Calculated properties

| Crystal | Space group | Functional | Result |
|---|---|---|---|
| CrSiTe3 | R-3 | r²SCAN+rVV10 | rms displacement along one axis at 298 K (Cr) 0.100 Å; rms displacement along one axis at 298 K (Si) 0.106 Å; rms displacement along one axis at 298 K (Te) 0.104 Å |
| OZn | R3m | DFT (r2SCAN) | rms displacement along one axis at 298 K (Zn) 0.088 Å; rms displacement along one axis at 298 K (O) 0.085 Å |
| MgGaON | Pca21 | DFT (r2SCAN) | rms displacement along one axis at 298 K (Mg) 0.073 Å; rms displacement along one axis at 298 K (Ga) 0.062 Å; rms displacement along one axis at 298 K (O) 0.073 Å; rms displacement along one axis at 298 K (N) 0.068 Å |
| Sr2Cu(PO4)2 | C2/m | DFT (r2SCAN) | rms displacement along one axis at 298 K (Sr) 0.090 Å; rms displacement along one axis at 298 K (Cu) 0.082 Å; rms displacement along one axis at 298 K (P) 0.079 Å; rms displacement along one axis at 298 K (O) 0.103 Å |
| FeK2O7P2 | P-421m | r²SCAN+U | rms displacement along one axis at 298 K (K) 0.128 Å; rms displacement along one axis at 298 K (Fe) 0.105 Å; rms displacement along one axis at 298 K (P) 0.091 Å; rms displacement along one axis at 298 K (O) 0.126 Å |
| orthorhombic LaO3Sc | Pnma | DFT (r2SCAN) | rms displacement along one axis at 298 K (La) 0.073 Å; rms displacement along one axis at 298 K (Sc) 0.062 Å; rms displacement along one axis at 298 K (O) 0.085 Å |
| KLaP2S6 | P21/c | DFT (r2SCAN) | rms displacement along one axis at 298 K (K) 0.160 Å; rms displacement along one axis at 298 K (La) 0.107 Å; rms displacement along one axis at 298 K (P) 0.104 Å; rms displacement along one axis at 298 K (S) 0.123 Å |
| SbSiSe3 | R-3 | r²SCAN+rVV10 | rms displacement along one axis at 298 K (Sb) 0.138 Å; rms displacement along one axis at 298 K (Si) 0.115 Å; rms displacement along one axis at 298 K (Se) 0.126 Å |
| Be2MgP2 | P-3m1 | DFT (r2SCAN) | rms displacement along one axis at 298 K (Mg) 0.098 Å; rms displacement along one axis at 298 K (Be) 0.092 Å; rms displacement along one axis at 298 K (P) 0.074 Å |
| Ag2CdSnTe3S | Cm | r²SCAN+rVV10 | rms displacement along one axis at 298 K (Ag) 0.206 Å; rms displacement along one axis at 298 K (Cd) 0.162 Å; rms displacement along one axis at 298 K (Sn) 0.126 Å; rms displacement along one axis at 298 K (Te) 0.149 Å; rms displacement along one axis at 298 K (S) 0.141 Å |
| HfO4Ti | P2/c | DFT (r2SCAN) | rms displacement along one axis at 298 K (Hf) 0.058 Å; rms displacement along one axis at 298 K (Ti) 0.059 Å; rms displacement along one axis at 298 K (O) 0.072 Å |
| NaO8S2Y | P21/m | DFT (r2SCAN) | rms displacement along one axis at 298 K (Na) 0.142 Å; rms displacement along one axis at 298 K (Y) 0.084 Å; rms displacement along one axis at 298 K (S) 0.086 Å; rms displacement along one axis at 298 K (O) 0.115 Å |
| tau-boride B6Ni21Zr2 | - | DFT (r2SCAN) | rms displacement along one axis at 298 K (Zr) 0.066 Å; rms displacement along one axis at 298 K (Ni) 0.067 Å; rms displacement along one axis at 298 K (B) 0.074 Å |
| Nb3Te4 | P63/m | r²SCAN+rVV10 | rms displacement along one axis at 298 K (Nb) 0.078 Å; rms displacement along one axis at 298 K (Te) 0.079 Å |
| B2K2Se7 | C2/c | r²SCAN+rVV10 | rms displacement along one axis at 298 K (K) 0.170 Å; rms displacement along one axis at 298 K (B) 0.127 Å; rms displacement along one axis at 298 K (Se) 0.137 Å |
| Ba4P2Pd | I-42d | r²SCAN+rVV10 | rms displacement along one axis at 298 K (Ba) 0.121 Å; rms displacement along one axis at 298 K (Pd) 0.150 Å; rms displacement along one axis at 298 K (P) 0.116 Å |
| As2CuMgO7 | P21/c | DFT (r2SCAN) | rms displacement along one axis at 298 K (Cu) 0.087 Å; rms displacement along one axis at 298 K (Mg) 0.082 Å; rms displacement along one axis at 298 K (As) 0.069 Å; rms displacement along one axis at 298 K (O) 0.103 Å |
| mitrofanovite Pt3Te4 | - | r²SCAN+rVV10 | rms displacement along one axis at 298 K (Pt) 0.075 Å; rms displacement along one axis at 298 K (Te) 0.081 Å |
| thiospinel CoRh2S4 | Fd-3m | DFT (r2SCAN) | rms displacement along one axis at 298 K (Co) 0.077 Å; rms displacement along one axis at 298 K (Rh) 0.063 Å; rms displacement along one axis at 298 K (S) 0.072 Å |
| Ca3Mn(SO4)2(OH)6·3H2O | P63/mmc | r²SCAN+U | rms displacement along one axis at 298 K (Ca) 0.092 Å; rms displacement along one axis at 298 K (Mn) 0.074 Å; rms displacement along one axis at 298 K (H) 0.171 Å; rms displacement along one axis at 298 K (S) 0.084 Å; rms displacement along one axis at 298 K (O) 0.115 Å |
| Ba3S5Si | Pnma | r²SCAN+rVV10 | rms displacement along one axis at 298 K (Ba) 0.106 Å; rms displacement along one axis at 298 K (Si) 0.088 Å; rms displacement along one axis at 298 K (S) 0.110 Å |
| CoMgO8P2Sr | P-1 | r²SCAN+U | rms displacement along one axis at 298 K (Sr) 0.092 Å; rms displacement along one axis at 298 K (Mg) 0.110 Å; rms displacement along one axis at 298 K (Co) 0.083 Å; rms displacement along one axis at 298 K (P) 0.077 Å; rms displacement along one axis at 298 K (O) 0.098 Å |
| GaI4Tl | P21/c | r²SCAN+rVV10 | rms displacement along one axis at 298 K (Tl) 0.238 Å; rms displacement along one axis at 298 K (Ga) 0.180 Å; rms displacement along one axis at 298 K (I) 0.207 Å |
| LaSe2 | P21/c | r²SCAN+rVV10 | rms displacement along one axis at 298 K (La) 0.087 Å; rms displacement along one axis at 298 K (Se) 0.094 Å |
| GdTa7O19 | P-6c2 | DFT (r2SCAN) | rms displacement along one axis at 298 K (Gd) 0.076 Å; rms displacement along one axis at 298 K (Ta) 0.064 Å; rms displacement along one axis at 298 K (O) 0.083 Å |
| CuF3Rb | I4/mcm | DFT (r2SCAN) | rms displacement along one axis at 298 K (Rb) 0.111 Å; rms displacement along one axis at 298 K (Cu) 0.092 Å; rms displacement along one axis at 298 K (F) 0.117 Å |
| La3LuBeS7 | P63 | DFT (r2SCAN) | rms displacement along one axis at 298 K (La) 0.098 Å; rms displacement along one axis at 298 K (Lu) 0.085 Å; rms displacement along one axis at 298 K (Be) 0.104 Å; rms displacement along one axis at 298 K (S) 0.095 Å |
| BaSrMnS3 | Pnma | r²SCAN+rVV10 | rms displacement along one axis at 298 K (Ba) 0.095 Å; rms displacement along one axis at 298 K (Sr) 0.108 Å; rms displacement along one axis at 298 K (Mn) 0.100 Å; rms displacement along one axis at 298 K (S) 0.101 Å |
| elpasolite Cl6Cs2ErNa | - | r²SCAN+rVV10 | rms displacement along one axis at 298 K (Cs) 0.166 Å; rms displacement along one axis at 298 K (Na) 0.127 Å; rms displacement along one axis at 298 K (Er) 0.106 Å; rms displacement along one axis at 298 K (Cl) 0.175 Å |
| FFeO3Te | P21/c | r²SCAN+U | rms displacement along one axis at 298 K (Fe) 0.079 Å; rms displacement along one axis at 298 K (Te) 0.078 Å; rms displacement along one axis at 298 K (O) 0.100 Å; rms displacement along one axis at 298 K (F) 0.099 Å |
| Cu3S3Y | R-3 | DFT (r2SCAN) | rms displacement along one axis at 298 K (Y) 0.083 Å; rms displacement along one axis at 298 K (Cu) 0.124 Å; rms displacement along one axis at 298 K (S) 0.089 Å |
| CdGeLi2S4 | Pmn21 | DFT (r2SCAN) | rms displacement along one axis at 298 K (Li) 0.146 Å; rms displacement along one axis at 298 K (Cd) 0.132 Å; rms displacement along one axis at 298 K (Ge) 0.101 Å; rms displacement along one axis at 298 K (S) 0.116 Å |